DFT results

compound	system	method	remark	result
gaseous PtCl2(tmeda)	name: dichloro(tetramethylethylenediamine)platinum	ωB97M-V//ωB97X-D3(BJ)	-	change in the cation's energy on relaxing from the neutral's geometry -0.16 eV
gaseous NiH(iPr-amd)	name: (N,N'-diisopropylacetamidinato)hydridonickel	ωB97M-V//ωB97X-D3(BJ)	a ground state's spin is unsure; spin-contaminated	change in the cation's energy on relaxing from the neutral's geometry -0.31 eV
gaseous Y(OH)(OEt)2	name: diethoxo(hydroxo)yttrium	ωB97M-V//ωB97X-D3(BJ)	-	change in the cation's energy on relaxing from the neutral's geometry -0.74 eV; change in the anion's energy on relaxing from the neutral's geometry -0.18 eV